DFT results

At the r2SCAN meta-GGA level, ZnGa2GeN4 in I-4, #82 shows a lattice thermal conductivity along the most conductive direction at 300 K (BTE, r2SCAN) of 87.99 W/m-K.
According to r2SCAN+rVV10, BaCd2Sb2 in Pnma, #62 (temperature: 300) has a lattice thermal conductivity along the most conductive direction at 300 K (BTE, r2SCAN) of 1.08 W/m-K, a κL (avg., isotopically pure, 300 K, r2SCAN-BTE) of 0.74 W/m-K, a Γ_4ph/Γ_total of heat-carrying phonons at 300 K (r2SCAN, BTE) of 10.3 %, a MFP below which phonons contribute 50% of κ_lat at 300 K (r²SCAN, BTE) of 9.3 nm, a lattice contribution to the thermal conductivity along a at 300 K (Boltzmann transport, r2SCAN functional) of 0.53 W/m-K and a b-axis lattice thermal conductivity at 300 K from the Boltzmann transport equation with r2SCAN of 1.08 W/m-K.
At the r2SCAN meta-GGA level, TlAl3Te5 in R32 (temperature: 300) shows a lattice thermal conductivity along the most conductive direction at 300 K (BTE, r2SCAN) of 0.69 W/m-K, a κL (avg., isotopically pure, 300 K, r2SCAN-BTE) of 0.52 W/m-K, a Γ_4ph/Γ_total of heat-carrying phonons at 300 K (r2SCAN, BTE) of 9.3 %, a MFP below which phonons contribute 50% of κ_lat at 300 K (r²SCAN, BTE) of 46.9 nm, a lattice contribution to the thermal conductivity along a at 300 K (Boltzmann transport, r2SCAN functional) of 0.42 W/m-K and a b-axis lattice thermal conductivity at 300 K from the Boltzmann transport equation with r2SCAN of 0.42 W/m-K.
According to r2SCAN+rVV10, ZnIn2GeN4 in Pmn2_1, #31 (temperature: 300, grain: 20) has a lattice thermal conductivity along the most conductive direction at 300 K (BTE, r2SCAN) of 37.88 W/m-K, a κL (avg., isotopically pure, 300 K, r2SCAN-BTE) of 35.95 W/m-K, a Γ_4ph/Γ_total of heat-carrying phonons at 300 K (r2SCAN, BTE) of 3.9 %, a MFP below which phonons contribute 50% of κ_lat at 300 K (r²SCAN, BTE) of 254.8 nm, a lattice contribution to the thermal conductivity along a at 300 K (Boltzmann transport, r2SCAN functional) of 33.31 W/m-K and a b-axis lattice thermal conductivity at 300 K from the Boltzmann transport equation with r2SCAN of 33.08 W/m-K.
At the r2SCAN+rVV10 level, CsRb4SnP3 in P2_1/c, #14 shows a lattice thermal conductivity along the most conductive direction at 300 K (BTE, r2SCAN) of 0.40 W/m-K.
At the r2SCAN meta-GGA level, scheelite-type zirconium orthogermanate (temperature: 300) shows a lattice thermal conductivity along the most conductive direction at 300 K (BTE, r2SCAN) of 14.99 W/m-K, a κL (avg., isotopically pure, 300 K, r2SCAN-BTE) of 13.47 W/m-K, a Γ_4ph/Γ_total of heat-carrying phonons at 300 K (r2SCAN, BTE) of 2.0 %, a MFP below which phonons contribute 50% of κ_lat at 300 K (r²SCAN, BTE) of 35.0 nm, a lattice contribution to the thermal conductivity along a at 300 K (Boltzmann transport, r2SCAN functional) of 14.99 W/m-K and a b-axis lattice thermal conductivity at 300 K from the Boltzmann transport equation with r2SCAN of 14.99 W/m-K.
According to r2SCAN meta-GGA, AlSiCN in P3m1 (temperature: 300) has a lattice thermal conductivity along the most conductive direction at 300 K (BTE, r2SCAN) of 325.99 W/m-K, a κL (avg., isotopically pure, 300 K, r2SCAN-BTE) of 302.93 W/m-K, a Γ_4ph/Γ_total of heat-carrying phonons at 300 K (r2SCAN, BTE) of 1.5 %, a MFP below which phonons contribute 50% of κ_lat at 300 K (r²SCAN, BTE) of 420.4 nm, a lattice contribution to the thermal conductivity along a at 300 K (Boltzmann transport, r2SCAN functional) of 325.99 W/m-K and a b-axis lattice thermal conductivity at 300 K from the Boltzmann transport equation with r2SCAN of 325.99 W/m-K.
At the r2SCAN meta-GGA level, Al3Si9O3N13 in P63/m (temperature: 300, grain: 20) shows a lattice thermal conductivity along the most conductive direction at 300 K (BTE, r2SCAN) of 137.85 W/m-K, a κL (avg., isotopically pure, 300 K, r2SCAN-BTE) of 68.79 W/m-K, a Γ_4ph/Γ_total of heat-carrying phonons at 300 K (r2SCAN, BTE) of 2.4 %, a MFP below which phonons contribute 50% of κ_lat at 300 K (r²SCAN, BTE) of 86.5 nm, a lattice contribution to the thermal conductivity along a at 300 K (Boltzmann transport, r2SCAN functional) of 32.06 W/m-K and a b-axis lattice thermal conductivity at 300 K from the Boltzmann transport equation with r2SCAN of 32.06 W/m-K.
According to r2SCAN meta-GGA, KTlBaZn2Si2Te8 in P222, #16 (temperature: 300) has a lattice thermal conductivity along the most conductive direction at 300 K (BTE, r2SCAN) of 0.61 W/m-K, a κL (avg., isotopically pure, 300 K, r2SCAN-BTE) of 0.37 W/m-K, a Γ_4ph/Γ_total of heat-carrying phonons at 300 K (r2SCAN, BTE) of 23.3 %, a MFP below which phonons contribute 50% of κ_lat at 300 K (r²SCAN, BTE) of 3.0 nm, a lattice contribution to the thermal conductivity along a at 300 K (Boltzmann transport, r2SCAN functional) of 0.21 W/m-K and a b-axis lattice thermal conductivity at 300 K from the Boltzmann transport equation with r2SCAN of 0.27 W/m-K.
At the r2SCAN meta-GGA level, tricalcium dinitride in R-3c, #167 shows a lattice thermal conductivity along the most conductive direction at 300 K (BTE, r2SCAN) of 8.21 W/m-K.
At the r2SCAN meta-GGA level, zincblende zinc monoselenide in F-43m, #216 (temperature: 300) shows a lattice thermal conductivity along the most conductive direction at 300 K (BTE, r2SCAN) of 19.70 W/m-K, a κL (avg., isotopically pure, 300 K, r2SCAN-BTE) of 20.91 W/m-K, a Γ_4ph/Γ_total of heat-carrying phonons at 300 K (r2SCAN, BTE) of 16.1 %, a MFP below which phonons contribute 50% of κ_lat at 300 K (r²SCAN, BTE) of 116.0 nm, a lattice contribution to the thermal conductivity along a at 300 K (Boltzmann transport, r2SCAN functional) of 19.70 W/m-K and a b-axis lattice thermal conductivity at 300 K from the Boltzmann transport equation with r2SCAN of 19.70 W/m-K. Experiment gives it a thermal conductivity of 19 W/(m K) (sphalerite).
According to r2SCAN+rVV10, barium diselenide in C2/c, #15 (temperature: 300) has a lattice thermal conductivity along the most conductive direction at 300 K (BTE, r2SCAN) of 2.23 W/m-K, a κL (avg., isotopically pure, 300 K, r2SCAN-BTE) of 1.83 W/m-K, a Γ_4ph/Γ_total of heat-carrying phonons at 300 K (r2SCAN, BTE) of 10.8 %, a MFP below which phonons contribute 50% of κ_lat at 300 K (r²SCAN, BTE) of 14.2 nm, a lattice contribution to the thermal conductivity along a at 300 K (Boltzmann transport, r2SCAN functional) of 1.56 W/m-K and a b-axis lattice thermal conductivity at 300 K from the Boltzmann transport equation with r2SCAN of 1.72 W/m-K.
At the r2SCAN meta-GGA level, GaAlTeO6 in Cmmm shows a lattice thermal conductivity along the most conductive direction at 300 K (BTE, r2SCAN) of 26.98 W/m-K.
According to r2SCAN meta-GGA, magnesium cobaltite in P2/m, #10 has a lattice thermal conductivity along the most conductive direction at 300 K (BTE, r2SCAN) of 48.39 W/m-K and a κ_lat/α_linear (r2SCAN, 300 K) of 4.46 MW/m.
According to r2SCAN meta-GGA, ZnGaPS in R3m, #160 has a lattice thermal conductivity along the most conductive direction at 300 K (BTE, r2SCAN) of 33.05 W/m-K.
At the r2SCAN meta-GGA level, Gd3Mg2AlSi2O12 in I41/acd (temperature: 300) (remark: without scattering by spins) shows a lattice thermal conductivity along the most conductive direction at 300 K (BTE, r2SCAN) of 6.22 W/m-K, a κL (avg., isotopically pure, 300 K, r2SCAN-BTE) of 6.03 W/m-K, a lattice contribution to the thermal conductivity along a at 300 K (Boltzmann transport, r2SCAN functional) of 6.22 W/m-K, a b-axis lattice thermal conductivity at 300 K from the Boltzmann transport equation with r2SCAN of 6.22 W/m-K and a lattice thermal conductivity along [001] at 300 K obtained by solving the BTE with r2SCAN force constants of 5.56 W/m-K.